compound; symmetry; system; theory; lowest q = 0 optical phonon frequency ν_opt (minus sign if imaginary) [1/cm]
In6SiS; P-6m2; -; MACE-MPA-0 (machine-learned potential); -55.01
CaMg2Bi2; P-3m1; +1% biaxial strain in the (0001) plane, other dimensions held; GGA-PBEsol; 55.86
InAlO₃; P6₃/mmc; -; GGA-PBEsol; 91.03
CuPt-ordered GaAlAs2; R3m; +3.6% uniaxial strain along [0001], other dimensions held; GFN1-xTB (tight binding); 49.82